Simulation summary

orthorhombic CaPd₅As₂ [Immm], neutral missing calcium atom, Ca-rich conditions | r2SCAN | formation energy 3.43 eV
tetragonal NbMo₂O₆ [P4₂nm], neutral missing molybdenum atom, Mo-rich conditions | r2SCAN+U | formation energy 3.31 eV
tetragonal MgCd₄O₅ [I-4], neutral missing oxygen atom, O-rich conditions | r2SCAN | formation energy 2.46 eV
orthorhombic K₂Ag₂GeSe₄ [Fddd], neutral missing selenium atom, Se-rich conditions | r2SCAN+rVV10 | formation energy 1.81 eV
TlInS₂-III, neutral missing sulfur atom, S-rich conditions | r2SCAN+rVV10 | formation energy 2.21 eV
rhombohedral Y₄AgS₂ [R-3m], neutral missing yttrium atom, Y-rich conditions | r2SCAN | formation energy 1.76 eV
rhombohedral ZnTiN₂ [R-3m], neutral missing nitrogen atom, N-rich conditions | r2SCAN | formation energy 1.69 eV
tetragonal ThNiBN [P4/nmm], neutral missing nitrogen atom, N-rich conditions | r2SCAN | formation energy 3.57 eV
orthorhombic ZrSn₂Se₄ [Pbam], neutral missing selenium atom, Se-rich conditions | r2SCAN+rVV10 | formation energy 2.48 eV
orthorhombic Zn₂PN₃ [Cmc2₁], neutral missing zinc atom, Zn-rich conditions | r2SCAN+rVV10 | formation energy 4.74 eV
tetragonal MnRhAl₂ [P4/mmm], neutral missing manganese atom, Mn-rich conditions | r2SCAN | formation energy 1.16 eV
orthorhombic CoSbS [Pbca], neutral missing antimony atom, Sb-rich conditions | r2SCAN+rVV10 | formation energy 2.78 eV